We ran GGA-PBEsol on Cu6RhIr in P-6m2 (at 12 GPa) and found that its ΔV/V is -5.156 %. When NbBiPb2O6 in P4/mmm (at 4 GPa) is calculated with r²SCAN, the ΔV/V is -2.929 %. When SrNbO2Se in P4/mmm (at 15 GPa) is calculated with DFT-LDA, the ΔV/V is -9.004 %. When MoZrN2 in R-3m (at 5 GPa) is calculated with r²SCAN, the ΔV/V is -1.629 %. When CdSrF4 in R-3m (at 4 GPa) is calculated with GGA-PBEsol, the ΔV/V is -3.970 %. We ran GGA-PBEsol on stannite SnCdCu2Te4 (at 1 GPa) and found that its ΔV/V is -1.853 %. When BaAl2ZrO6 in P4/mmm (at 2.5 GPa) is calculated with GGA-PBEsol, the ΔV/V is -1.201 %. We ran GGA-PBEsol on CuSiSb2 in P4/mmm (at 6 GPa) and found that its ΔV/V is -6.046 %. We ran GGA-PBE on FeMn2CSn in P4/mmm (at 4 GPa) and found that its ΔV/V is -2.151 %. We ran GGA-PBEsol on AlInYN3 in P4mm (at 12 GPa) and found that its ΔV/V is -5.716 %. We ran GGA-PBEsol on Ti2CN in R-3m (at 2.5 GPa) and found that its ΔV/V is -0.860 %. We ran GGA-PBE on Cu2MgSiO4 in P-3m1 (at 3 GPa) and found that its ΔV/V is -2.300 %. When Pb2SSe in P4/mmm (at 3 GPa) is calculated with r²SCAN, the ΔV/V is -4.840 %. When hexagonal Co2Ge in P63/mmc (at 5 GPa) is calculated with r²SCAN, the ΔV/V is -2.073 %. When AlIrRuTi in P4mm (at 9 GPa) is calculated with GGA-PBEsol, the ΔV/V is -3.446 %. We ran GGA-PBEsol on MgPbSeTe in P3m1 (at 4.5 GPa) and found that its ΔV/V is -11.14 %. When In2NBr in R3m (at 4 GPa) is calculated with GGA-PBEsol, the ΔV/V is -10.32 %. When ordered InSe0.5S0.5 in R3m (at 2 GPa) is calculated with PBE+D3(BJ), the ΔV/V is -5.464 %. When CdI2-type PdTe2 (at 3 GPa) is calculated with GGA-PBEsol, the ΔV/V is -3.878 %. We ran r²SCAN on rhombohedral boron subnitride B13N2 (at 16 GPa) and found that its ΔV/V is -5.618 %. We ran r²SCAN on Al2LuLaO6 in P4/mmm (at 2.5 GPa) and found that its ΔV/V is -1.097 %. When WTiS3Se in P3m1 (at 1.5 GPa) is calculated with rev-vdW-DF2, the ΔV/V is -3.094 %. When VMnAsP in P3m1 (at 6 GPa) is calculated with GGA-PBEsol, the ΔV/V is -3.893 %. When AgAsSe2 in R-3m (at 1 GPa) is calculated with r²SCAN, the ΔV/V is -1.335 %.